Simulation summary

* wurtzite AlN, B_Al–B_Al center, charge +1, spin 1/2, about C1 symmetry, nucleus: B with 4 N at 1.60 to 1.66 Å, part of the defect, 1.6 Å from the atom with the most spin: HSE06 (remark: in a test radical the isotropic part was over 25% off the all-electron value) ¹¹B Fermi contact term A_iso -22.9 MHz, A_dip(¹¹B) (A∥ = A_iso + 2A_dip) 2.62 MHz
* BN (F-43m), Cr on B's site, charge -1, spin 2, about Cs symmetry, nucleus: B with 4 N at 1.50 to 1.58 Å, 2.61 Å from the atom with the most spin: PBEsol on HSE06 geometries ¹¹B Fermi contact term A_iso 4.01 MHz, A_dip(¹¹B) (A∥ = A_iso + 2A_dip) 1.08 MHz, ¹¹B quadrupolar coupling constant CQ -0.42 MHz, spin density integrated over the atom's Voronoi cell 0.033 electrons
* 4H-SiC (P6_3mc, No. 186), Ge_Si–B_C center, 4H polytype, charge +1, spin 1, on the hexagonal site of Si and the quasi-cubic site of C, about C1 symmetry, nucleus: B with 3 Si at 1.93 to 2.00 Å and 1 Ge at 2.04 Å, part of the defect and with the most spin: r2SCAN on HSE06 geometries (remark: the ground state is unsure; in a test radical the isotropic part was over 25% off the all-electron value) ¹¹B Fermi contact term A_iso 24.8 MHz, A_dip(¹¹B) (A∥ = A_iso + 2A_dip) -8.81 MHz
* MgO (Fm-3m, No. 225), Sc_Mg–B_Mg center, charge -1, spin 1/2, about Cs symmetry, nucleus: B with 1 O at 1.37 Å, 2 Mg at 2.33 Å and 1 Sc at 2.38 Å, part of the defect and with the most spin: PBEsol on HSE06 geometries ¹¹B Fermi contact term A_iso 204 MHz, A_dip(¹¹B) (A∥ = A_iso + 2A_dip) 32.5 MHz, ¹¹B quadrupolar coupling constant CQ 3.72 MHz, spin density integrated over the atom's Voronoi cell 0.520 electrons
* sinoite (Si2N2O), F_O–B_Si center, charge -1, spin 1/2, about C1 symmetry, nucleus: B with 3 N at 1.47 to 1.49 Å, part of the defect, 3.5 Å from the atom with the most spin: DD-PBE0 on HSE06 geometries (remark: this charge is never the stable one) ¹¹B Fermi contact term A_iso -0.63 MHz, A_dip(¹¹B) (A∥ = A_iso + 2A_dip) 0.93 MHz, ¹¹B quadrupolar coupling constant CQ 3.41 MHz, spin density integrated over the atom's Voronoi cell 0.021 electrons
* wurtzite GaN (P6_3mc, No. 186), Ca_Ga–B_Ga center, charge 0, spin 1/2, about Cs symmetry, nucleus: B with 3 N at 1.45 to 1.54 Å, part of the defect, 2.9 Å from the atom with the most spin: PBEsol on HSE06 geometries ¹¹B Fermi contact term A_iso 0.75 MHz, A_dip(¹¹B) (A∥ = A_iso + 2A_dip) 0.56 MHz, ¹¹B quadrupolar coupling constant CQ 3.09 MHz, spin density integrated over the atom's Voronoi cell 0.001 electrons